Q: What does HSE06 give for a (10-10)-oriented slab of AlSiO3 (approximately 8 Å thick, indexed in the unit cell of the ordered structure)?
A: The theoretical E_g^dir is 5.087 eV.

Task: estimate the r2SCAN result for a (110) slab of Y5Te [P4/mmm] (8.0 Å thick layer).
Answer: E_surf 0.89 J m-2